Task: estimate the HSE06 result for TaIrCo4 in F-43m (biaxial ε∥ = +0.75%, (001) plane).
Answer: D(E) averaged from about 0.2 eV below to about 0.2 eV above EF 0.387 states/eV per atom, spin polarization P close to the Fermi level -75.46 % and max. atomic spin moment ms 2.112 μB